Q: What does DFT-r2SCAN give for an O atom (bonded to 3 In and 1 Ga; 3.52 Å from the defect) at interstitial H (charge +1; as a hydroxyl; nearest metals Ga at 2.4 Å, Ga at 2.6 Å, Ga at 2.8 Å, In at 3.1 Å and Zn at 3.1 Å) in amorphous 2:1:1 indium-gallium-zinc oxide (remark: such values missed their lab check; a learned potential made the glass)?
A: The quadrupole coupling C_Q of ¹⁷O is -2.83 MHz and the field-gradient asymmetry η is 0.88.

Task: estimate the r²SCAN with semicore states result for an O atom (bonded to 1 In, 1 Ga and 2 Zn at 1.88 to 2.25 Å) in amorphous In-Ga-Zn oxide (In:Ga:Zn = 5:1:3) (defect-free, quenched sample 6) (remark: such values missed their lab check; a learned potential made the glass).
Answer: quadrupole coupling C_Q of ¹⁷O -2.71 MHz

Q: What does r²SCAN with semicore states give for an O atom (bonded to 1 In and 2 Ga at 1.81 to 2.08 Å) in non-crystalline In-Ga oxide of metal composition In:Ga = 1:2 (defect-free, quenched sample 8) (remark: such values missed their lab check; a learned potential made the glass)?
A: The quadrupole coupling C_Q of ¹⁷O is 4.71 MHz.

Q: What does HSE06 on r²SCAN geometries give for an O atom (bonded to 3 In and 1 Zn; 3.92 Å from the defect) at an O vacancy holding two H (charge 0; as two H on metals; the missing O was bonded to 1 In and 2 Zn; nearest metals Zn at 2.0 Å, In at 2.0 Å, Zn at 2.3 Å, In at 3.2 Å and Ga at 3.5 Å) in amorphous 3:1:2 indium-gallium-zinc oxide (remark: such values missed their lab check; a learned potential made the glass)?
A: The quadrupole coupling C_Q of ¹⁷O is -3.06 MHz.

Task: estimate the r²SCAN with semicore states result for an O atom (bonded to 3 Ga at 1.82 to 2.03 Å) in amorphous 1:4:1 indium-gallium-zinc oxide (defect-free, quenched sample 4) (remark: such values missed their lab check; a learned potential made the glass).
Answer: quadrupole coupling C_Q of ¹⁷O -4.17 MHz

Task: estimate the LAK on r²SCAN geometries result for an O atom (bonded to 2 In and 1 Ga at 1.83 to 2.16 Å) in non-crystalline In-Ga oxide of metal composition In:Ga = 1:1 (defect-free, quenched sample 8) (remark: such values missed their lab check; a learned potential made the glass).
Answer: quadrupole coupling C_Q of ¹⁷O 4.21 MHz

Task: estimate the HSE06 on r²SCAN geometries result for an O atom (bonded to 4 In; 2.35 Å from the defect) at interstitial H (charge -1; as a hydroxyl; nearest metals In at 2.4 Å, In at 2.5 Å, In at 2.7 Å, In at 2.9 Å and Ga at 3.2 Å) in amorphous 10:1:1 indium-gallium-zinc oxide (remark: such values missed their lab check; a learned potential made the glass; it may ionize in a larger cell; metals trap two of the electrons, and in HSE06 such forms are almost never as stable as charge +1; includes a lasting rearrangement of the glass).
Answer: quadrupole coupling C_Q of ¹⁷O 1.75 MHz

Q: What does DFT-r2SCAN give for an O atom (neighbours Ga at 1.95 Å (which has 3 O), Zn at 1.96 Å (4 O), Ga at 1.96 Å (5 O), Zn at 2.07 Å (4 O); 3.03 Å from the defect) at an O vacancy with one H 2.8 Å away (charge -1; as H on metal; the missing O was bonded to 1 Ga and 2 Zn; the metals nearest to the vacant site are Zn at 1.5 Å, Ga at 1.6 Å, Zn at 1.9 Å, Zn at 3.2 Å and Zn at 3.5 Å) in non-crystalline Ga-Zn oxide of metal composition Ga:Zn = 1:5 (remark: such values missed their lab check; a learned potential made the glass; metals trap two of the electrons, and in HSE06 such forms are almost never as stable as charge +1)?
A: The quadrupole coupling C_Q of ¹⁷O is -3.44 MHz and the field-gradient asymmetry η is 0.83.

Q: What does HSE06 on r²SCAN geometries give for an O atom (bonded to 2 Ga and 1 Zn; to 2 Ga and 2 Zn without the defect; 2.47 Å from the defect) at interstitial H (charge -1; as a hydroxyl; nearest metals Ga at 2.4 Å, Zn at 2.5 Å, Zn at 2.6 Å, Zn at 2.6 Å and Ga at 2.7 Å) in amorphous Ga-Zn oxide (Ga:Zn = 2:1) (remark: such values missed their lab check; a learned potential made the glass; metals trap two of the electrons; includes a lasting rearrangement of the glass)?
A: The quadrupole coupling C_Q of ¹⁷O is 4.34 MHz.

Task: estimate the DFT-r2SCAN result for an O atom (bonded to 2 Ga and 1 Zn; 2.61 Å from the defect) at interstitial H (charge -1; as H on metal; nearest metals Ga at 1.5 Å, Zn at 2.1 Å, Ga at 2.5 Å, Ga at 2.8 Å and Ga at 2.9 Å) in amorphous Ga-Zn oxide (Ga:Zn = 5:1) (remark: such values missed their lab check; a learned potential made the glass; usually not the lowest form at this charge).
Answer: quadrupole coupling C_Q of ¹⁷O 5.90 MHz and field-gradient asymmetry η 0.38

Q: What does HSE06 on r²SCAN geometries give for an O atom (bonded to 3 In and 1 Zn; 3.24 Å from the defect) at an O vacancy holding one H (charge +1; as H on metal; the missing O was bonded to 2 In, 1 Ga and 1 Zn; nearest metals In at 2.0 Å, In at 2.1 Å, Ga at 2.7 Å, Zn at 2.9 Å and Zn at 3.0 Å) in amorphous In-Ga-Zn oxide (In:Ga:Zn = 3:2:1) (remark: such values missed their lab check; a learned potential made the glass; the sign means little, as η is near 1)?
A: The quadrupole coupling C_Q of ¹⁷O is -3.34 MHz.

Task: estimate the r²SCAN with semicore states result for an O atom (bonded to 3 In and 1 Zn at 2.06 to 2.37 Å) in amorphous 3:1:1 indium-gallium-zinc oxide (defect-free, quenched sample 6) (remark: such values missed their lab check; a learned potential made the glass).
Answer: quadrupole coupling C_Q of ¹⁷O 2.66 MHz

Q: What does HSE06 on r²SCAN geometries give for an O atom (bonded to 1 Ga and 3 Zn; 1.93 Å from the defect) at an O vacancy (charge +2; the missing O was bonded to 1 Ga and 2 Zn; nearest metals Zn at 1.9 Å, Ga at 2.4 Å, Zn at 2.4 Å, Ga at 2.7 Å and Zn at 2.8 Å) in non-crystalline Ga-Zn oxide of metal composition Ga:Zn = 1:1 (remark: such values missed their lab check; a learned potential made the glass)?
A: The quadrupole coupling C_Q of ¹⁷O is 2.39 MHz.

Q: What does LAK on r²SCAN geometries give for an O atom (neighbours Zn at 1.94 Å (which has 5 O), Zn at 1.97 Å (4 O), Zn at 1.97 Å (5 O), Zn at 2.02 Å (4 O); 2.39 Å from the defect) at interstitial H (charge -1; as H on metal; nearest metals Zn at 1.7 Å, Zn at 1.7 Å, Zn at 2.6 Å, Zn at 2.7 Å and Zn at 2.9 Å) in non-crystalline In-Zn oxide of metal composition In:Zn = 1:2 (remark: such values missed their lab check; a learned potential made the glass; usually not the lowest form at this charge; includes a lasting rearrangement of the glass)?
A: The quadrupole coupling C_Q of ¹⁷O is 2.14 MHz and the field-gradient asymmetry η is 0.42.

Q: What does LAK on r²SCAN geometries give for an O atom (bonded to 1 Ga and 3 Zn; 3.46 Å from the defect) (the higher in coupling of 2 such) at an O vacancy holding two H (charge +2; as one H on metal and a hydroxyl; the missing O was bonded to 2 Ga and 1 Zn; nearest metals Ga at 1.9 Å, Ga at 1.9 Å, Ga at 2.9 Å, Zn at 3.0 Å and Zn at 3.3 Å) in non-crystalline Ga-Zn oxide of metal composition Ga:Zn = 1:2 (remark: such values missed their lab check; a learned potential made the glass)?
A: The quadrupole coupling C_Q of ¹⁷O is -1.98 MHz.

Q: What does LAK on r²SCAN geometries give for an O atom (bonded to 3 In and 1 Ga; to 2 In and 1 Ga without the defect; 3.38 Å from the defect) at an O vacancy with one H 2.1 Å away (charge -1; as H on metal; the missing O was bonded to 3 In and 1 Zn; the metals nearest to the vacant site are Zn at 1.7 Å, In at 1.7 Å, In at 2.1 Å, In at 2.6 Å and Zn at 3.6 Å) in amorphous In-Ga-Zn oxide (In:Ga:Zn = 2:1:2) (remark: such values missed their lab check; a learned potential made the glass; it may ionize in a larger cell; metals trap two of the electrons, and in HSE06 such forms are almost never as stable as charge +1)?
A: The quadrupole coupling C_Q of ¹⁷O is 2.50 MHz.